First-principles data

harmonic transition-state theory on r2SCAN+rVV10//rev-vdW-DF2 gives the reaction HfH(cyclo[CCHCHCHCH])CpCl* → HfH(cyclo[CCHCHCHCH])(Cp)* + Cl* on Hf/N-terminated HfN(100) (remark: the same calculation in rev-vdW-DF2 missed its lab check on barriers) a log10(k_f/s⁻¹) at 200 °C of 10.0, a log10(k_f/s⁻¹) at 300 °C of 10.4, a log10(k_f/s⁻¹) at 400 °C of 10.7 and a log10 of the site-normalized backward rate constant in s⁻¹ at unit coverages, 300 °C of 10.7.
DD-PBE0 on HSE06 geometries gives Mg on Si's site next to interstitial Li in α-quartz SiO2 (P3221) (charge 0, spin 1/2, about C1 symmetry, nucleus: Si with 4 O at 1.60 to 1.63 Å, 3.32 Å from the atom with the most spin) a Voronoi atomic spin population ρ of 0.000 electrons.
r2SCAN gives a hafnium monovacancy paired with silicon on the hafnium site in tetragonal hafnium orthosilicate (HfSiO4) (I41/amd, #141) (charge -4, C2 symmetry, local vibrational mode: the 2nd highest of 3 found about its light atoms, in a phonon gap) a mode kinetic energy fraction on the 4th-largest contributor of 4 nearby Si atoms of 0.06, a proportion of the vibrational mode's kinetic energy carried by an O neighbour 1.67 Å away from the Si of the defect (greater share of 2 such neighbours) of 0.04, a KE(O)/KE(mode) for O at 1.67 Å from defect Si (lower ratio of 2 such atoms) of 0.04 and an angle between the c axis and the displacement of the defect Si atom of 90 °.
LAK on r2SCAN geometries gives an H atom (of a hydroxyl; nearest O at 1.002 and 1.65 Å; its O has Ga at 1.98 Å (which has 5 O), In at 2.16 Å (6 O), In at 2.51 Å (7 O)) at interstitial H (charge +1; as a hydroxyl; nearest metals Ga at 2.3 Å, Ga at 2.4 Å, In at 2.5 Å, Ga at 3.0 Å and In at 3.0 Å) in In-Ga-O in the amorphous phase (In:Ga at. ratio 1:2) (remark: such values missed their lab check, which had only other elements; a learned potential made the glass) a quadrupolar coupling C_Q(²H) of 0.183 MHz and a quadrupolar asymmetry parameter η_Q of 0.13.
r2SCAN molecular dynamics gives the gallium recoil atom in cubic gallium(III) phosphide (GaP) (F-43m, #216) (bonded to 4 P, 144-atom cell at 0 K, kicked along [1 1 0.17], 28° from pointing at a bonded neighbour, on a line that passes 0.5 Å from the Ga atom 3.8 Å ahead, one trajectory after a recoil of 35.7 eV) a distance between the recoiling atom and its original site 57.6 fs into the recoil of 2.96 Å, a distance between the recoiling atom and its original site 86.4 fs into the recoil of 3.34 Å, a distance between the recoiling atom and its original site 130.55 fs into the recoil of 3.92 Å, a distance between the recoiling atom and its original site 194.48 fs into the recoil of 4.52 Å, a distance between the recoiling atom and its original site 291.74 fs into the recoil of 4.36 Å and a distance between the recoiling atom and its original site 434.2 fs into the recoil of 3.30 Å.
HSE06 gives aluminum replacing tin paired with aluminum replacing tin in rutile stannic oxide (P42/mnm, #136) (charge 0, spin 1, about C1 symmetry, nucleus: O with 1 Al at 2.11 Å and 2 Sn at 2.23 to 2.26 Å, 2.78 Å from the atom with the most spin) an integrated p spin density inside the atomic PAW sphere of 0.719 electrons.
PBE0-D3(BJ)//ωB97X-D3(BJ) gives the gas-phase oxidative addition IrCl(CO)3 + CH3OH → IrH(CH3O)Cl(CO)3 (remark: the same calculation in ωB97M-V missed its lab check on transition metals' reaction enthalpies) an enthalpy change from reactants to products at 298 K of 57.7 kJ mol⁻¹.
PBEsol at r2SCAN's lattice gives nitrogen replacing oxygen paired with lanthanum replacing zirconium in m-zirconium oxide (charge 0, at a 4-fold site of O, C1 symmetry) a d(N–O) at the defect of 1.495 Å.
HSE06 ΔSCF on r2SCAN+rVV10 geometries gives an O atom (bonded to C; O-C 1.15 Å) of intact adsorbed Mo(CO)6 on bare hexagonal La2O3(0001) (coverage 0.83 per nm²) (remark: its lab check passed, but had no case like this; a bond of the surface opens; a little less sure, as it converged slowly) a binding energy E_b of the oxygen 1s level with respect to the vacuum level of the surface without adsorbates (calibrated to one measured line) of 537.43 eV.
HSE06-D3(BJ)//r2SCAN+rVV10 predicts that the reaction O-H* + Si2Cl6 → O-Si(SiCl3)Cl2* + HCl (first ligand exchange; SiCl3 = trichlorosilyl) on hydroxylated monoclinic HfO2(-111), with 2.3 terminal OH, 2.3 bridging OH and 2.3 H2O per nm² (1.31 nm² cell) (remark: not checked against measurements; includes a rearrangement of the surface; other bonds change too) has a ΔE_ads of the pre-reaction complex (negative when bound) of -1.11 eV.
CCSD(T)//ωB97X-D3(BJ) predicts that cleavage of the BCl(NC4H8)–Cl bond in gas-phase BCl2(NC4H8) (ligand: pyrrolidino) (remark: not checked against measurements) has a bond strength (BDE, 0 K) of 5.19 eV.
r2SCAN ΔSCF gives an O atom (neighbours Ga at 1.84 Å (which has 4 O), Zn at 2.02 Å (4 O), In at 2.11 Å (5 O); 3.22 Å from the defect) at an O vacancy (charge +2; the missing O was bonded to 4 Zn; nearest metals Zn at 2.3 Å, Zn at 2.4 Å, Zn at 2.4 Å, Zn at 3.3 Å and Zn at 3.4 Å) in amorphous InGaZnO4 (a-InGaZnO4) (remark: not checked against measurements; a learned potential made the glass; without the cell's charged background, about 0.2 eV higher per unit of positive charge) an O 1s XPS binding energy shift vs. the mean over O atoms in the defect-free film of -0.10 eV.
ωB97X-D3(BJ) gives the gas-phase reaction of RuCl4 with (CH3)2NNH2 to form Ru(CH3N(CH3)NH)Cl3 by proton transfer and HCl elimination a d(H–N) of the reacting bond in the second reactant of 1.01 Å and a Mayer bond order (MBO) of the reactive H–N bond in the second reactant of 0.99.
r2SCAN-D4/SMD//B3LYP-D4 predicts that OH⁻-induced splitting of Zr(OH)3-OZr(OH)3 (ZrO2 model cluster) at its Zr–O bond under aqueous conditions (3 further explicit waters, etchant at 1 mol/L, hydrolysis) (remark: this method missed its lab check; the metal has fewer neighbors than in many solids, so may react far more easily than its film; the metal may hold too few waters; ωB97M-V's barriers on metals are below measured ones; forms with a further bridge, which can be much lower, were left out) has a Gibbs free energy of activation ΔG‡ at 25 °C for the greatest climb from the reactants or any previously reached minimum of 42.3 kJ mol⁻¹ and a log10 of the per-bond transition state theory rate in s⁻¹ at 25 °C in 1 M etchant of 5.4.
PBEsol on rescaled r2SCAN geometries gives the Ru_Ni–O_Ni pair (with O off-center) in cubic nickel monoaluminide (NiAl) (Pm-3m, #221) (CsCl type structure, 108-site supercell, 4.04 Å apart, on lattice sites 2.86 Å apart, sharing no host neighbours, O beside 4 Al and 1 Ni) (remark: not checked against measurements; may include binding to the vacancy beside O) a binding energy of the complex (positive if association is favoured) of -0.014 eV.
HISS gives an O monovacancy close to the am-SiO2/beta-Ga2O3(010) heterointerface (0.4 Å into the amorphous SiO2 from interface 1, at a site bonded to 2 Ga + 1 Si, Fermi level at the VBM of β-Ga2O3, against O2 molecules) (remark: one site in one model; not checked against measurements) a defect formation energy in charge state 0 of 4.89 eV.
PBE0-D3(BJ)/SMD//B3LYP-D4 gives the aqueous cleavage of the Hf-O bond of HfF3-OHf(OH)3 (a cluster model of HfO2) by F⁻ (3 further explicit waters, etchant at 1 mol/L, a path on which the metal first binds the new group) (remark: this method missed its lab check; the change with temperature is unreliable; the metal has fewer neighbors than in many solids, so may react far more easily than its film; the metal may hold too few waters; ωB97M-V's barriers on metals are below measured ones; forms with a further bridge, which can be much lower, were left out) a log10 of the per-bond transition state theory rate in s⁻¹ at 80 °C in 1 M etchant of 3.1.
HSE06 predicts that C substituting for O, with extra H, close to the interface of amorphous Al2O3 with bixbyite-type In2O3(001) (0.4 Å into the amorphous Al2O3 from interface 1) (remark: one site in one model; the passivant doesn't stay bonded at the defect; a nearby site is lower; a lower state of another sort isn't counted; includes a wider rearrangement of the stack; an unsure charge correction; its depth differs with its charge; this method missed its lab check) has a charge-transition level (+7/+5) above the valence band edge of bixbyite In2O3 of 1.40 eV.
PBEsol (partly with r2SCAN force constants) + T-matrix and Boltzmann transport gives copper replacing silicon in 3C-silicon carbide (F-43m, #216) (charge -1, 2 unpaired electrons, no free-carrier scattering, 1e20 defects/cm³) (remark: the same calculation in r2SCAN missed its lab check on dopants that give free carriers; the defect's scattering is probably a little low; leaves out scattering by the defect's spin or reorientation; rough, as its electronic state depends on the k-points; sensitive to a small gap between the defect's levels) an avg. phonon-defect relaxation rate 1/τ_def (f = 2 THz) of 91 ns⁻¹, an avg. phonon-defect relaxation rate 1/τ_def (f = 3 THz) of 820 ns⁻¹, an avg. phonon-defect relaxation rate 1/τ_def (f = 4 THz) of 170 ns⁻¹, an avg. phonon-defect relaxation rate 1/τ_def (f = 6 THz) of 280 ns⁻¹, an avg. phonon-defect relaxation rate 1/τ_def (f = 8 THz) of 130 ns⁻¹ and an avg. phonon-defect relaxation rate 1/τ_def (f = 12 THz) of 120 ns⁻¹.
ωB97M-V/SMD//B3LYP-D4 gives the fourth intermediate in the aqueous cleavage of the Ge-O bond of Ge(OH)F2-OGe(OH)3 (a cluster model of GeO2) by H3PO4 (3 further explicit waters, etchant at 1 mol/L, associative path; at this point: adduct) a WBI of the Ge–O bond to the leaving group of 0.35.
r2SCAN+rVV10 gives the etch step (*Ge)(*Si)Ge(OH)2 + H2O(g) + H2O(g) → (*Si)Ge(OH)3 + *GeH + H2O(g) (H2O breaking the Ge-Ge back bond, with a second H2O as the proton's relay; once the site has reacted with 1 H2O) on Si0.5Ge0.5(100)(2×1) with two H per dimer (one on each atom) (at the Ge that starts bonded to O at 1.79, O at 1.80, Si at 2.40 and Ge at 2.44 Å, whose 2.44 Å bond breaks, 1.22 nm² cell) (remark: this method missed its lab check on barriers; one random arrangement of the alloy) a barrier height ΔE‡ above the adsorbed pre-reaction complex of 2.17 eV, a ΔE‡ measured from the separated reactants of 1.07 eV and a reverse barrier height measured from the adsorbed product state of 1.34 eV.
r2SCAN-D4//ωB97X-D3(BJ) gives the gas-phase ligand exchange NiCl2 + SiH3N(CH3)2 → Ni(N(CH3)2)Cl + SiH3Cl (remark: not checked against measurements; the saddle lies below the separated products) an activation enthalpy ΔH‡ at 298 K for the triplet pathway from isolated reactants of -6.8 kJ mol⁻¹.
RPBE//rev-vdW-DF2 gives the surface reaction Si2H6* → SiH3SiH2* + H* on the silicon-terminated (111) face of C54-phase TiSi2 at an initial CH3 coverage of 10.3 per nm² (1.36 nm² cell) (remark: the surface itself rearranges; the layer rearranges into a lower form than its reference; an adsorbed state may be short-lived; the layer has a lower arrangement that the search missed; counts from the reactant's rearranged layer; may include a further rebuilding of the surface; the barrier may be too low, as DFT didn't follow the whole path; the reactant is unbound in this method, so this means little) an activation barrier relative to the adsorbed reactant of 2.54 eV.
transition-state theory with Eckart tunneling on PW6B95-D3(BJ)//ωB97X-D3(BJ) gives gas-phase abstraction from Ti(CH3)Cl3 by atomic oxygen to form Ti(CH2)Cl3 and OH (remark: not checked against measurements; a lower saddle may exist) a log10(k_∞/cm³ molecule⁻¹ s⁻¹) at 100 °C of -13.4, a log10(k_∞/cm³ molecule⁻¹ s⁻¹) at 200 °C of -13.1, a log10(k_∞/cm³ molecule⁻¹ s⁻¹) at 300 °C of -12.9 and a log10(k_∞/cm³ molecule⁻¹ s⁻¹) at 400 °C of -12.7.